Computed values

Crystal  Space group  Case  Theory  Remark  Result  experiment
δ′-dititanium nitride  -  S_N center, 1 in 10  GGA-PBEsol  -  density of states N(E) averaged over approximately EF ± 0.4 eV 0.501 states/eV per atom  -
ordered W0.5Mo0.5Al (110) surface  No. 99  4.6 Å film  mBEEF  doubtful: it includes the strain energy of another functional's geometry  surface formation energy 1.85 J m-2  -
Sc4PdNi2Zn  R-3m  -  GGA-PBEsol  -  formation energy -0.55 eV per atom  -
Na8Cu5O10  No. 8  V_Cu (q = 0) center (site 2 of 3), 46-atom cell, from the pure elements  HSE  doubtful: it includes the strain energy of another functional's geometry  formation energy 2.63 eV  -
TaMo3Se7Te  P3m1  -  DFT-LDA  -  density of states N(E) averaged over approximately EF ± 0.4 eV 0.237 states/eV per atom  -
Pd3In  Pm-3m  Be substituting for In, 1 in 8  r²SCAN  -  density of states N(E) averaged over approximately EF ± 0.4 eV 0.724 states/eV per atom  -
La3YSb3Bi  No. 71  -  HSE  doubtful: it includes the strain energy of another functional's geometry  formation energy -1.42 eV per atom  -
TiCu2Al (10-10) surface  No. 194  7.1 Å film  optPBE-vdW  -  density of states N(E) averaged over approximately EF ± 0.2 eV 0.855 states/eV per atom  -
ferroelectric LN  No. 161  B_Li center, 1 in 8  HSE  -  calculated largest spacing between adjacent energy levels near the Fermi level 4.292 eV; calculated gap between the highest occupied and lowest unoccupied levels 0.000 eV  undoped LiNbO3 (trigonal, R3c): band gap = 4.2 eV (single crystal)
InGa3Sb4Se4Te8  No. 6  -  rev-vdW-DF2  doubtful: the cell and its end members may not have kept one structure  alloy formation enthalpy from the R3m parent compounds InSbSeTe2 and GaSbSeTe2 18.80 meV per atom  -
NbVI6  No. 162  Cu_i (q = 0) center, 24-atom cell  r²SCAN+D3(BJ)  -  largest local spin magnetic moment μ_spin 2.573 Bohr magnetons  -
Pd3Mg  No. 69  -  r²SCAN  -  unit-cell parameter a 5.605 Å; lattice constant b 5.608 Å; lattice constant c 7.773 Å; ρ 9.341 g/cc; ⟨dNN⟩ 2.776 Å; average distance from Mg to its 12 nearest neighbors 2.785 Å  -
ZrTiSn  -  (001) film, about 8 Å thick (on the ordered crystal's own axes), with Si for the outermost Sn  GGA-PBEsol  -  ⟨dNN⟩ 2.747 Å; vertical height h between the lowest and highest atoms 4.610 Å; shortest interatomic distance between a substituted site and the remainder of the film 2.704 Å  -
Be2CdZn2Se5  No. 160  Be_i (q = 0) center, 40-atom cell, from the pure elements  r²SCAN  -  formation energy 2.38 eV  -
Pd2Ga2Al  -  (10-10) film, about 11 Å thick (on the ordered crystal's own axes), with Sn for the outermost Ga  r²SCAN  -  electron work function 4.56 eV  -
SrMg9Pd3  No. 2  V_Pd (q = 0) center (next to 8 Mg and 2 Pd), 26-atom cell, from the pure elements  mBEEF  doubtful: it includes the strain energy of another functional's geometry  formation energy 2.81 eV  -
Hf4S2Se5Te  Pm  Bi substituting for Se (site 4 of 5), 1 in 20  r²SCAN+D3(BJ)  -  substitution energy 3.17 eV  -
MnSe2O5 (001) surface  No. 15  7.6 Å film  DFT-LDA  -  ionization energy 4.97 eV  -
Ta4Nb2C3  No. 157  V_Ta (q = 0) center (site 1 of 2), 27-atom cell, from the pure elements  HSE  doubtful: it includes the strain energy of another functional's geometry  formation energy 6.13 eV  -
In3Bi3S8  No. 166  Pb_In center (6-fold site), 1 in 6  TM  -  density of states N(E) averaged over approximately EF ± 0.4 eV 0.202 states/eV per atom  -
Mo7Ag  No. 123  V_Mo (q = 0) center (site 1 of 3), 32-atom cell, Mo-rich  r²SCAN  -  formation energy 1.89 eV  -
Cs2CuBrCl6  No. 139  -  PET-OMAD-S (machine-learned potential)  without LO-TO splitting  highest Γ-point phonon frequency 371 cm-1  -
triclinic CaGe2O5  -  Re_Ge center (site 1 of 3), 1 in 8  DFT-LDA  doubtful: it includes the strain energy of another functional's geometry  substitution energy 2.02 eV  -
CoCu  No. 156  Ni_Cu center (site 4 of 4), 6.25% Ni  r²SCAN  -  density of states N(E) averaged over approximately EF ± 0.4 eV 0.595 states/eV per atom; spin polarization around the Fermi energy -47.63 %; total magnetic moment per cell 28.42 Bohr magnetons; largest local spin magnetic moment μ_spin 1.905 Bohr magnetons  -